Simulation summary

According to r²SCAN, Sr2AuAl [P2_1/m, monoclinic] has a spectral extent of optical hyperbolicity of 0.00 eV and an avg. Im ε_inter for λ from 800 to 2500 nm of 25.